DFT results

Q: What does GGA-PBE give for AlInN₂ (P3m1)?
A: The crystallographic density D_x is 5.318 g/cm^3, the mean nearest-neighbour distance is 1.967 Å, the unit cell dimension a is 3.336 Å, the c-axis length is 5.500 Å and the mean bond length between the Al site and its 4 nearest neighbours is 1.971 Å.

Q: What does GGA-PBEsol give for Sn5Pb7Si4 (P3m1)?
A: The crystallographic density D_x is 6.807 g/cm^3, the mean nearest-neighbour distance is 2.724 Å, the unit cell dimension a is 4.479 Å, the c-axis length is 30.27 Å and the mean bond length between the Pb site and its 4 nearest neighbours is 2.849 Å.

Q: What does GGA-PBEsol give for NbAgSi₂ (P4/nmm)?
A: The crystallographic density D_x is 7.000 g/cm^3, the mean nearest-neighbour distance is 2.623 Å, the unit cell dimension a is 3.656 Å, the c-axis length is 9.120 Å and the mean bond length between the Nb site and its 8 nearest neighbours is 2.672 Å.

Task: estimate the r²SCAN result for SnGeTe₄ (Cmc2₁).
Answer: crystallographic density D_x 5.873 g/cm^3, mean nearest-neighbour distance 2.768 Å, unit cell dimension a 4.196 Å, b-axis length 15.89 Å, c-axis length 11.90 Å and mean bond length between the Sn site and its 8 nearest neighbours 3.238 Å